r²SCAN+rVV10 predicts that the band of the Si-O stretch of OH bonded to Si and Y (one mode per cell) at the reacting site after the step Y-O-H* + HfCl4 → Y-O-HfCl3* + HCl (earlier: YCp3 binds at O-H and loses Cp as CpH, then H2O replaces the grafted group's Cp with OH, releasing CpH (twice)) on OH-terminated α-cristobalite SiO₂(101) with 4.9 single Si-OH groups per nm² (slab model with a cell area of 1.6 nm²) (remark: such values missed their lab check in r2SCAN+rVV10; one OH had gained or lost an atom beforehand, which the equation doesn't show; the product may have lower forms) has a harm. freq. of 895 cm⁻¹ and a harmonic wavenumber after deuteration (H → D) of 890 cm⁻¹.